Calculated properties

hexagonal V2AlC(0001) deposited on HfO2(011) (Pbca) | r2SCAN+rVV10 | minimum interfacial distance: 1.96 Å | potential step due to the interface dipole: 1.83 eV
NiAs-type RhTe(10-11) deposited on orthorhombic SnS(100) | r2SCAN+rVV10 | minimum interfacial distance: 2.28 Å | potential step due to the interface dipole: 0.64 eV